DFT results

Na2AgPO4 (I-42m), neutral Na-on-Ag antisite, 32-atom cell, from the pure elements by LDA (remark: doubtful: it includes the strain energy of another functional's geometry) => E_f -3.16 eV